Calculated properties

formula; system; functional; remark; F 1s XPS chemical shift referenced to the F atom bonded to Xe in the free XeF2 molecule [eV]
amorphous HfO2 with 6.7 F per nm²; F atom (bonded to 2 Hf of the surface) of reacted XeF2 (split into Xe (with no bond to the surface) and 2 × F (on Hf)), coverage 0.84 per nm²; HSE06 ΔSCF on r2SCAN+rVV10 geometries; "not checked against measurements; one small patch, and a learned potential made the glass; the surface is metastable, as it has a lower form; other products may be lower"; 0.32